Calculations on In2PBi [I-42d] with PBEsol yield a theoretical band-gap energy of 0.0 eV. With r2SCAN, we obtain for ScGe$_3$O$_6$H$_3$ [R3m] (under an applied pressure of 3 GPa) a cell volume per atom of 13 Å3/atom. With PBEsol, we obtain for UCo$_4$Sn [F$\bar{4}$3m] (+1% uniaxial deformation along [111]) a density of states N(E) averaged over approximately E$_F$ ± 0.2 eV of 1.256 states/eV per atom, an energy difference ΔE with respect to the unstrained lattice of 0.840 meV per atom and a uniaxial stress (tension positive) of 1.983 GPa. With r2SCAN, we obtain for CdZn7O8 [P3m1] (-1% biaxial strain in the (11-20) plane) a theoretical band-gap energy of 0.5 eV.